monoclinic NbTe$_2$ (C2/m), r2SCAN-relaxed structure, b < c < a / PBEsol + Boltzmann transport with a constant mean free path (remark: not checked against measurements; without dispersion, so weakly bound layers or chains may lie too far apart) / three-axis average of the transverse orbital MR at a field-mean free path product of 100 T nm: 3.6 % / three-axis average of the transverse orbital MR at a field-mean free path product of 1000 T nm: 68 % / three-axis-averaged longitudinal orbital magnetoresistance at Bλ = 100 T·nm: 2.2 % / three-axis-averaged longitudinal orbital magnetoresistance at Bλ = 1000 T·nm: 36 %
Mo (Im$\bar{3}$m), interstitial N atom / DFT-PBEsol (remark: not checked against measurements) / defect formation energy relative to the lowest-energy N site: 0.00 eV
mono-H-terminated Si(100)-(2×1) (one H bonded to each dimer atom), etch step (*Si)2(*SiH)GeF + HF(g) → (*Si)(*SiH)GeF2 + *SiH (HF breaking the Ge-Si back bond; Ge in place of the reacting Si atom), 1.18 nm² supercell / ωB97M-V//r2SCAN+rVV10 with a CCSD(T) cluster correction (remark: not checked against measurements) / binding energy of the reactant on the surface before reaction (negative if bound): -0.50 eV / E(product) − E(separated reactants): 0.09 eV
In-Ga-Zn oxide (amorphous, 2:1:1 metal atomic ratio), Ga atom (bonded to 4 O at 1.79 to 1.90 Å), defect-free, melt-quenched sample 5 / DFT-r2SCAN (remark: such values missed their lab check; a learned potential made the glass) / ⁷¹Ga NMR quadrupolar coupling parameter C_Q: 16.4 MHz / quadrupolar asymmetry: 0.42
gaseous WSF3, name: trifluorosulfidotungsten / ωB97M-V//ωB97X-D3(BJ) (remark: not checked against measurements; spin-contaminated) / vertical electron affinity: 1.65 eV
hydrogenated amorphous silicon carbonitride (SiCN:H) with 39% H (modelled as Si36N22C28H54), one HF molecule, at one cell's bottleneck, centred 2.38 Å from the nearest atom of the undisturbed glass, closest contact H to H 1.96 Å / r2SCAN on r2SCAN+rVV10 geometries (remark: not checked against measurements; the glass is a bond-switching model; for the intact gas, which may also react with the glass; the barrier is only a lower bound for its path; the top is approximate, as no saddle converged) / E$_{TS}$ − E$_{gas}$ for permeation (TS: highest point of the easiest path through the glass, gas: free-gas reference state): -0.16 eV / activation energy for diffusion, from the most stable site to the top of the easiest path through the glass: 0.51 eV
wurtzite GaN with Zn on 12.5% of the cation sites and Zr on 12.5% of the cation sites, stress-free, one quasi-random Ga36Zn6Zr6N48 cell, single domain / DFT-HSE06 (remark: not checked against measurements) / elastic tensor component C$_{11}$: 312 GPa / elastic tensor component C$_{12}$: 135 GPa / elastic tensor component C$_{13}$: 111 GPa / elastic tensor component C$_{33}$: 282 GPa / elastic tensor component C$_{44}$: 84 GPa
amorphous InGaZnO$_4$ generated with a cooling rate of 3 K/ps, O atom (bonded to 2 In and 1 Ga at 1.91 to 2.18 Å), defect-free, melt-quenched sample 7 / LAK on r2SCAN geometries (remark: such values missed their lab check; a learned potential made the glass; the sign means little, as η is near 1) / ¹⁷O quadrupole coupling constant (C_Q): -3.75 MHz
TiO$_2$ (anatase, 8 f.u.) with Ti partially replaced by 1 Er and 1 Ta, lowest in energy of the arrangements tried, relaxed to σ$_{ij}$ = 0, P1 space group, ideal anatase frame with a ≤ b, one domain, fixed-strain response at 0 K / DFT (LDA) (remark: the same calculation in r2SCAN+rVV10 missed its lab check; a very soft mode makes the permittivity uncertain along one axis; the cell is polar, so this may be a frozen ferroelectric's response) / static relative permittivity ε$_r$ (lowest principal value): 21.9 / intermediate principal value of the static permittivity tensor: 51.0 / largest principal component of the total (electronic + ionic) static dielectric tensor: 138
slab model of the cubic HfO$_2$ (111) surface (Fm-3m, free-standing, 5 cation layers), at -1.5% biaxial strain, bare, held to its symmetry / r2SCAN+rVV10 (remark: not checked against measurements) / normal stress along the film's 7.02 Å in-plane cell edge for bulk material under identical strain (compression negative): -5.31 GPa / tension-positive in-plane stress of the strain-matched bulk at right angles to the 7.02 Å cell edge: -5.34 GPa / σ$_{12}$ magnitude for bulk material strained to match the film (axis 1 along the 7.02 Å cell edge, axis 2 in-plane): 0.02 GPa
W (Im$\bar{3}$m), randomly located hydrogen interstitial defects (H_i), c = 3.0/100 per lattice site / DFT-PBEsol / typical H–H NN distance: 4.41 Å / typical d$_{NN}$(H→W): 1.83 Å / typical W–W NN distance: 2.71 Å
interstitial metal atom, Sb, in a-SiN:H with hydrogen concentration of 20 at.%, charge +1, Fermi level at the gap centre, ⟨lowest-energy site⟩ averaged over the simulation cells / r2SCAN+rVV10 on r2SCAN geometries (remark: not checked against measurements; the glass is a bond-switching model; the guest binds to a flaw of the glass in some cells) / solution energy with respect to elemental bulk Sb: 2.27 eV / solution energy with a gas-phase Sb atom as reference: -0.52 eV
molybdenum nitride (MoN) (Pnma), vacancy-mediated migration of Ag, Mo-site substitution plus Mo vacancy, b < c < a cell convention, element-rich limits at the elemental phases or spontaneous vacancy onset, ignoring other compounds / DFT-r2SCAN (remark: this method missed its lab check; the perfect host can distort, which makes this less sure; a structure wasn't relaxed in its final electronic state; diffusion in real samples may be far faster) / diffusion activation energy at the equilibrium vacancy concentration under Mo-rich conditions: 3.31 eV / diffusion activation energy at the equilibrium vacancy concentration under N-rich conditions: 2.29 eV
Cu-Al compound CuAl (C2/m), stoichiometric compound, cell setting with β = 125° / RPBE + transition-state theory with r2SCAN vibrations (remark: the same calculation in r2SCAN missed its lab check on diffusion in compounds; leaves out a mechanism that could be faster; a lower path may exist) / E$_a$(Cu, ∥ c, 300 °C) for net transport, non-tracer: 1.46 eV / base-10 logarithm of the net-transport diffusion coefficient of copper along [001], as distinct from its tracer value, in cm²/s at 100 °C: -21.1 / base-10 logarithm of the net-transport diffusion coefficient of copper along [001], as distinct from its tracer value, in cm²/s at 300 °C: -14.2 / base-10 logarithm of the net-transport diffusion coefficient of copper along [001], as distinct from its tracer value, in cm²/s at 400 °C: -12.3
gaseous GaH(OiPr), name: hydrido(isopropoxo)gallium / ωB97M-V//ωB97X-D3(BJ) (remark: not checked against measurements) / vertical ionization energy: 7.83 eV / adiabatic ionization energy: 6.77 eV / vertical electron affinity: 0.99 eV / adiabatic electron affinity (EA_a): 1.61 eV / VDE of the anion: 2.00 eV
SiCl2CH3* → SiClCH3* + Cl* on Co/Si-terminated CoSi(100) / r2SCAN+rVV10//rev-vdW-DF2 (remark: the same calculation in rev-vdW-DF2 missed its lab check; the slab's lower magnetic state isn't used) / E$_{TS}$ − E$_{IS}$, with the adsorbed reactant as initial state: 0.10 eV
polar orthorhombic (Pca21) ZrO$_2$ with In on 6.25% of the cation sites and Nb on 6.25% of the cation sites, stress-free, Zr$_{28}$In$_2$Nb$_2$O$_{64}$ SQS supercell, one configuration / DFT-HSE06 (remark: not checked against measurements) / cell parameter a: 5.274 Å / b: 5.048 Å / lattice constant c: 5.082 Å
loss of one H atom from adsorbed NH$_2$N to the Ir(211) surface, leaving NHN* and H* / rev-vdW-DF2 (remark: this method missed its lab check) / E$_{TS}$ − E$_{IS}$, with the adsorbed reactant as initial state: 0.80 eV
adlayer of Me-amd on Al-terminated RuAl(100), 1.07 nm² cell, Me-amd: N,N'-dimethylacetamidinate / rev-vdW-DF2 (remark: not checked against measurements) / ΔE$_f$ per adsorbate at θ = 0.9 nm⁻² (ref. CH$_4$(g), NH$_3$(g), H$_2$(g)): 2.09 eV / ΔE$_f$ per adsorbate at θ = 1.9 nm⁻² (ref. CH$_4$(g), NH$_3$(g), H$_2$(g)): 2.06 eV / ΔE$_f$ per adsorbate at θ = 2.8 nm⁻² (ref. CH$_4$(g), NH$_3$(g), H$_2$(g)): 2.11 eV / ΔE$_f$ per adsorbate at θ = 3.7 nm⁻² (ref. CH$_4$(g), NH$_3$(g), H$_2$(g)): 2.40 eV
hydroxylated α-Al2O3(0001), with 15.3 bridging OH per nm², reaction O-H* + O-HfCl3* → (O)2HfCl2* + HCl (later ligand exchange; following O-H* + HfCl4 → O-HfCl3* + HCl; the grafted Hf is bonded to one O and two OH of the surface), 1.37 nm² cell / HSE06-D3(BJ)//r2SCAN+rVV10 (remark: not checked against measurements) / net reaction energy to the desorbed, separated products: 2.17 eV / ΔE$_{rxn}$ (separated products, best site found): 1.83 eV / reaction energy with products still adsorbed: 1.53 eV / energy needed to release the adsorbed product into the gas phase: 0.65 eV
bare NiSi(010), in the setting Pnma, whose b is the shortest axis, C atom (in C5MoO5; bonded to O and Mo; one of 5 alike) of reacted Mo(CO)6 (split into C5MoO5 (on Ni and Si) and CO (on Ni)), coverage 0.89 per nm² / r2SCAN ΔSCF on r2SCAN+rVV10 geometries (remark: not checked against measurements; the thin slab distorts; the surface is metastable, as it has a lower form; other products may be lower) / C 1s core-level shift (work function of the adsorbate-free surface added) with respect to C bound to O and Mo in gaseous molybdenum hexacarbonyl: -2.50 eV / initial-state part of the C 1s shift (relative to C bonded to O and Mo in gaseous hexacarbonylmolybdenum, after adding the adsorbate-free surface's work function): 0.01 eV / final-state (screening) part of the C 1s shift (relative to C bonded to O and Mo in gaseous hexacarbonylmolybdenum, after adding the adsorbate-free surface's work function): -2.51 eV
reaction AlCpCl2* → AlCpCl* + Cl* on Al-terminated Al3Ta(110) / harmonic transition-state theory on rev-vdW-DF2 (remark: this method missed its lab check on barriers) / log10 of the forward rate constant in s⁻¹ at 200 °C: 8.3 / log10 of the forward rate constant in s⁻¹ at 300 °C: 9.1 / log10 of the forward rate constant in s⁻¹ at 400 °C: 9.7 / log10 of the reverse rate coefficient in s⁻¹ per surface site at 300 °C, for unit coverages of the reacting species: 12.6 / log10 of the fraction of gas-phase collisions with the surface that lead to reaction at 300 °C: 0.0
O/Al(100) with 6.3 O atoms nm⁻² adsorbed on the originally clean surface, 1.27 nm² supercell / RPBE//r2SCAN+rVV10 (remark: a rebuilt layer, which a real surface needn't reach; r2SCAN+rVV10 missed its lab check on level shifts) / E$_{vac}$ − E$_F$: 3.81 eV / work function change relative to the unmodified surface: -0.43 eV
gas-phase reaction Al(dmap)Cl2 → AlHCl2 + CH3N(CH3)CH2C(CH3)O, dmap: 1-dimethylamino-2-propoxide / r2SCAN-D4//PBE0-D3(BJ) (remark: not checked against measurements) / ΔH$_{rxn}$ at 298 K: 318.1 kJ/mol
gas-phase dissociation Zr(NH2)(NMe2)2 → Zr(NMe2)2 + NH2 / ωB97M-V//ωB97X-D3(BJ) (remark: not checked against measurements; a ground state's spin is unsure; spin-contaminated) / bond dissociation energy at 0 K: 4.43 eV
low-cristobalite SiO$_2$(101) (NH$_2$ coverage: 4.9 nm⁻²), band of the skeletal bend at N bonded to two C and Hf (mixed with the skeletal bend at Hf bonded to five N; the higher in wavenumber of 2 such; 2 modes per cell) at the reacting site after the step N-H* + Hf(NEtMe)4 → N-Hf(NEtMe)3* + HNEtMe, 1.6 nm² surface cell / r2SCAN+rVV10 (remark: such values missed their lab check in r2SCAN+rVV10; one of several forms of this termination; the product may have lower forms) / minimum harmonic wavenumber among the band's modes: 419 1/cm / highest harmonic normal-mode frequency within the band: 428 1/cm / band position in the harmonic approximation with the electric vector perpendicular to the surface: 428 1/cm / IR frequency in the harmonic approximation, with the E-field along the surface: 420 1/cm
•Si≡O_3 centre near the polar-face 4H-SiC/SiO$_2$ interface, 4.6 Å into the amorphous SiO2 from interface 1, the Si face, (0001), of 4H-SiC against SiO2, total charge 0, reaction: Si• + H2 → Si-H + H / DFT-r2SCAN (remark: one path at one site in one model; the same calculation in HSE06 missed its lab check) / relative energy of the initial state (zero: separated neutral dangling bond and H$_2$ gas molecule): -0.01 eV / ΔE$_{TS}$ vs. DB⁰ + H$_2$(g): 0.44 eV / FS energy referenced to the separated reactants, neutral dangling bond and gas-phase H$_2$: 0.35 eV / reaction energy for infinitely separated reactants and products: 0.41 eV
the reaction Cu(P(CH3)3)(acac)* → Cu(acac)* + P(CH3)3* on Cu(111), acac: acetylacetonate / harmonic transition-state theory on r2SCAN+rVV10//rev-vdW-DF2 (remark: the same calculation in rev-vdW-DF2 missed its lab check on barriers) / log10 of the forward rate constant in s⁻¹ at 200 °C: 8.6 / log10 of the forward rate constant in s⁻¹ at 300 °C: 9.2 / log10 of the forward rate constant in s⁻¹ at 400 °C: 9.6 / log10 of the reverse rate coefficient in s⁻¹ per surface site at 300 °C, for unit coverages of the reacting species: 8.5 / log10 of the fraction of gas-phase collisions with the surface that lead to reaction at 300 °C: 0.0
scandium-doped wurtzite AlN (41.7% of cation sites), zero stress, one Al$_{28}$Sc$_{20}$N$_{48}$ SQS supercell, coherent switching path through the planar layered-hexagonal structure / DFT-PBEsol / spontaneous polarisation along c, taken as half the switched charge: 98.5 μC/cm2
fluorinated wurtzite ZnO(0001), with 5.6 bridging F per nm², etch step *ZnF + HCl(g) → *ZnF-Cl + H (on 1 F) (HCl splitting its H-Cl bond), O–Zn = 1.94/2.01/2.04/2.05 Å for one O of the site before the step, 1.08 nm² supercell / r2SCAN+rVV10 (remark: the polar slab has an unscreened field) / product Zn-Cl bond length (new bond): 2.54 Å
bare Ag(111), ordered monolayer of the phosphonic acid C12H27O3P (R-PO(OH)2 → RPO3H* + ½ H2, R = dodecyl), 4.63 molecules per nm², 1 per cell / rev-vdW-DF2 (remark: this kind of calculation missed its lab check; such changes were mostly too negative) / work-function modification Δϕ due to the coating: -0.81 eV
single copper adatom on ruthenium (0001) subjected to 3% in-plane biaxial compression / r2SCAN+rVV10 / closest Ru separation at the diffusion saddle point (lowest-barrier hop): 2.43 Å / saddle-point height over the outermost atom of the clean surface, lowest-energy hopping path: 2.01 Å / Bader partial charge at the lowest-barrier hop's transition state: 0.11 e / magnitude of the adatom's Hirshfeld spin moment at the transition state of the lowest-barrier hop: 0.00 μ_B